Calculated properties

Compound & Symmetry & Case & Method & Net spin moment of the cell [μB] & Largest spin moment on one atom [μB] \\
\hline
BCl2CsO3Zn2 & R32 & N-on-O substitution (N_O), 1 in 12 & PBEsol & 1 & 0.448 \\